First-principles data

Q: What does PBEsol give for LiTaN2 [I-42d]?
A: The VRH shear modulus G is 43.53 GPa, the E_VRH is 110.3 GPa, the C11 is 109.2 GPa, the C12 is 42.57 GPa and the C13 is 71.37 GPa.

Task: estimate the PET-OMAD-S+D3(BJ) (machine-learned potential) result for RbSrSbCl6 [P312] (remark: doubtful: it relaxed to a cell whose proportions differ from the given one's by over 8%).
Answer: VRH shear modulus G 3.54 GPa, E_VRH 9.87 GPa, C11 28.75 GPa, C12 21.05 GPa, C13 11.99 GPa and C33 13.49 GPa

Task: estimate the PBEsol+D3(BJ)+SOC result for FrCdCl3 [Pm-3m].
Answer: VRH shear modulus G 18.56 GPa, E_VRH 48.17 GPa, C11 71.84 GPa, C12 23.53 GPa and C44 15.55 GPa

Task: estimate the PBEsol result for LaPtSb [F-43m].
Answer: VRH shear modulus G 33.14 GPa, E_VRH 89.25 GPa, C11 167.2 GPa, C12 61.91 GPa and C44 24.09 GPa

Task: estimate the PET-OMat-S (machine-learned potential) result for Ti2NbGa [Fm-3m].
Answer: VRH shear modulus G 41.02 GPa, E_VRH 111.1 GPa, C11 154.8 GPa, C12 112.5 GPa, C44 63.83 GPa and ν (Hill average) 0.354

Task: estimate the PBEsol result for LaLuCu2O4 [P-3m1].
Answer: VRH shear modulus G 27.77 GPa, E_VRH 77.31 GPa, C11 167.1 GPa, C12 73.10 GPa and C13 93.39 GPa

Task: estimate the PET-OMAD-S (machine-learned potential) result for Ni2CuIn [P4/mmm].
Answer: VRH shear modulus G 62.81 GPa, E_VRH 166.2 GPa, C11 214.8 GPa, C12 113.7 GPa, C13 137.4 GPa and C33 200.9 GPa

Task: estimate the HSE06 result for Sr4MnCuO6 [C2/m].
Answer: VRH shear modulus G 47.84 GPa, E_VRH 121.9 GPa, maximum phonon frequency at Γ (simulation cell) 643.2 cm⁻¹, maximum site-projected spin moment 3.290 Bohr magnetons, ΔH_mix relative to Sr2CuO3 (Immm) and Sr2MnO3 (Immm) -55.37 meV atom⁻¹ and ν (Hill average) 0.274

Task: estimate the SevenNet-0+D3(BJ) (machine-learned potential) result for KRbTiF4Cl2 [Cm].
Answer: VRH shear modulus G 9.07 GPa, E_VRH 23.67 GPa, maximum phonon frequency at Γ (simulation cell) 580.2 cm⁻¹, ΔH_mix relative to Rb2TiF4Cl2 (C2/m) and K2TiF4Cl2 (C2/m) 2.360 meV atom⁻¹, ν (Hill average) 0.305 and longitudinal sound velocity v_l (polycrystalline) 3.321 km/s

Q: What does SevenNet-l3i5 (machine-learned potential) give for Ti3Ge [Pm-3n]?
A: The VRH shear modulus G is 50.20 GPa, the E_VRH is 134.0 GPa, the C11 is 221.7 GPa, the C12 is 91.96 GPa, the C44 is 42.24 GPa and the ν (Hill average) is 0.335.

Task: estimate the MACE-MPA-0 (machine-learned potential) result for BaAl2PtAu [I4mm].
Answer: VRH shear modulus G 22.86 GPa, E_VRH 59.13 GPa, C11 85.82 GPa, C12 33.24 GPa, C13 37.36 GPa and C33 53.00 GPa

Q: What does PET-MAD-S 1.6 (machine-learned potential) give for Bi8Pd3Rh [C2/m]?
A: The VRH shear modulus G is 8.47 GPa, the E_VRH is 23.61 GPa, the maximum phonon frequency at Γ (simulation cell) is 112.3 cm⁻¹, the ν (Hill average) is 0.393, the longitudinal sound velocity v_l (polycrystalline) is 2.069 km/s and the polycrystalline transverse sound velocity is 0.868 km/s.

Task: estimate the SevenNet-l3i5 (machine-learned potential) result for EuLiSF [P4/nmm].
Answer: VRH shear modulus G 29.51 GPa, E_VRH 75.37 GPa, C11 106.7 GPa, C12 28.04 GPa, C13 39.85 GPa and C33 79.52 GPa

Task: estimate the PET-OMAD-S+D3(BJ) (machine-learned potential) result for Mg2CdZnTe4 [Amm2].
Answer: VRH shear modulus G 13.21 GPa, E_VRH 35.92 GPa, ν (Hill average) 0.360, longitudinal sound velocity v_l (polycrystalline) 3.495 km/s, polycrystalline transverse sound velocity 1.635 km/s and Debye temperature Θ_D from the average sound velocity 174.5 K

Task: estimate the MACE-MPA-0 (machine-learned potential) result for NbIr2Ga [I4/mmm].
Answer: VRH shear modulus G 97.64 GPa, E_VRH 258.7 GPa, C11 344.4 GPa, C12 215.2 GPa, C13 184.9 GPa and C33 352.9 GPa

Q: What does r²SCAN give for CaC2-II [C2/c]?
A: The VRH shear modulus G is 18.55 GPa, the E_VRH is 50.13 GPa, the ν (Hill average) is 0.351, the longitudinal sound velocity v_l (polycrystalline) is 6.069 km/s and the polycrystalline transverse sound velocity is 2.907 km/s.

Task: estimate the SevenNet-l3i5 (machine-learned potential) result for Sc3CuO [Pm-3m].
Answer: VRH shear modulus G 42.04 GPa, E_VRH 108.9 GPa, C11 154.7 GPa, C12 55.97 GPa, C44 37.77 GPa and ν (Hill average) 0.296

Task: estimate the PET-OMAD-S (machine-learned potential) result for Ga2AlN2P [Cm].
Answer: VRH shear modulus G 79.97 GPa, E_VRH 201.1 GPa, ν (Hill average) 0.257, Vickers hardness (empirical model) 12.07 GPa, longitudinal sound velocity v_l (polycrystalline) 7.288 km/s and polycrystalline transverse sound velocity 4.168 km/s

Task: estimate the PBEsol result for Ga7As3Sb4 [R3m].
Answer: VRH shear modulus G 33.42 GPa, E_VRH 83.91 GPa, C11 105.6 GPa, C12 36.35 GPa, C13 28.62 GPa and C33 116.5 GPa

Task: estimate the MACE-MPA-0 (machine-learned potential) result for Fe6BGe2 [P-62m].
Answer: VRH shear modulus G 67.99 GPa, E_VRH 178.2 GPa, C11 224.8 GPa, C12 113.9 GPa, C13 128.2 GPa and C33 221.3 GPa

Task: estimate the MACE-MPA-0 (machine-learned potential) result for In2SnGeS4 [P2/m].
Answer: VRH shear modulus G 19.97 GPa, E_VRH 53.58 GPa, ν (Hill average) 0.342, longitudinal sound velocity v_l (polycrystalline) 4.088 km/s, polycrystalline transverse sound velocity 2.006 km/s and Debye temperature Θ_D from the average sound velocity 235.9 K

Q: What does PET-OMat-S (machine-learned potential) give for Ta2AuAl [P4/mmm]?
A: The VRH shear modulus G is 67.46 GPa, the E_VRH is 178.5 GPa, the C11 is 297.4 GPa, the C12 is 67.36 GPa, the C13 is 143.2 GPa and the C33 is 210.2 GPa.

Task: estimate the PET-MAD-S 1.6 (machine-learned potential) result for Ca2La2IrRu3Sn4 [Fmm2].
Answer: VRH shear modulus G 29.23 GPa, E_VRH 75.57 GPa, maximum phonon frequency at Γ (simulation cell) 211.0 cm⁻¹, ΔH_mix relative to CaLaRu2Sn2 (P4mm) and CaLaIr2Sn2 (P4mm) -11.26 meV atom⁻¹, ν (Hill average) 0.292 and longitudinal sound velocity v_l (polycrystalline) 3.640 km/s

Q: What does PET-MAD-S 1.6 (machine-learned potential) give for LuIn3C6N12 [R3]?
A: The VRH shear modulus G is 28.29 GPa, the E_VRH is 75.19 GPa, the maximum phonon frequency at Γ (simulation cell) is 2128 cm⁻¹, the ΔH_mix relative to Lu2C3N6 (R-3c) and In2C3N6 (R-3c) is 3.108 meV atom⁻¹, the ν (Hill average) is 0.329 and the longitudinal sound velocity v_l (polycrystalline) is 5.265 km/s.